Simulation summary

crystal	space group	system	functional	remark	result
orthorhombic CaMnO3(100) with a fcc Au(110) overlayer	-	-	r2SCAN+rVV10	this method failed a lab check: work of separation	work of separation 1.27 J/m²
Fm-3m BaTe(100) on P42/mnm SnO2(100)	-	-	r2SCAN+rVV10	-	work of separation 0.885 J/m²; shortest distance across 2.56 Å; interface dipole -1.89 eV
hexagonal MoSe2(0001)/orthorhombic YBO3(100) heterojunction	-	-	r2SCAN+rVV10 with HSE06 band edges	-	valence offset (film less substrate) 1.71 eV; conduction offset (film less substrate) -4.00 eV
In(101)–X1 oxyorthosilicate-type La2SiO5(100) interface	-	-	r2SCAN+rVV10 with HSE06 band edges	-	electron barrier 2.27 eV
interface of Ga0.5In0.5As with InP, pseudomorphic on InP(001)	-	-	HSE06 with spin–orbit coupling	-	electron barrier from the first layer into the second 0.292 eV; hole barrier from the first layer into the second 0.440 eV; calculated first layer's gap 0.652 eV; calculated second layer's gap 1.38 eV
cubic Lu2Ti2O7(100) with an orthorhombic TiSi(210) overlayer	-	-	r2SCAN+rVV10	this method failed a lab check: work of separation	work of separation 1.19 J/m²
orthorhombic RuP2(010) with a hexagonal Si3N4(10-10) overlayer	-	-	r2SCAN+rVV10	-	work of separation 1.63 J/m²; shortest distance across 1.75 Å; interface dipole -1.17 eV
WFeB	Pnma	(112) surface	r2SCAN meta-GGA	-	surface energy 3.18 J/m²
hexagonal YB2(10-10) with a body-centered tetragonal In(101) overlayer, coincidence cell 4	-	-	r2SCAN+rVV10	-	work of separation 2.28 J/m²; shortest distance across 2.34 Å; contact potential -0.971 eV
P2/c YTaO4(001) on P21/c TaON(100), fit 2	-	-	r2SCAN+rVV10	-	work of separation 2.41 J/m²; shortest distance across 2.13 Å; interface dipole -1.17 eV
tetragonal Ba2ZnN2(001) with a tetragonal SnO(001) overlayer	-	-	r2SCAN+rVV10	-	work of separation 0.493 J/m²; shortest distance across 3.75 Å; interface dipole 2.16 eV
hexagonal Ru2B3(10-11) with a fcc Cu(100) overlayer	-	-	r2SCAN+rVV10	-	work of separation 3.84 J/m²; shortest distance across 2.01 Å; contact potential -0.826 eV
Rh(111) on ZrO2(111) (baddeleyite structure)	-	-	r2SCAN+rVV10	-	spacing 1.68 Å
cubic BaSnO3(110) with a trigonal CuScS2(11-20) overlayer	-	-	r2SCAN+rVV10	-	work of separation 1.45 J/m²; shortest distance across 1.99 Å; interface dipole 0.500 eV
cubic GaSb(110)/cubic K2Se(110) heterojunction	-	-	r2SCAN+rVV10 with HSE06 band edges	-	valence offset (film less substrate) 2.08 eV; conduction offset (film less substrate) -0.262 eV
1L-TeO2/1L-GaGeTe	-	-	r2SCAN+rVV10 with HSE06 band edges	this method failed a lab check: barrier for holes	hole barrier from the lower sheet into the upper 1.33 eV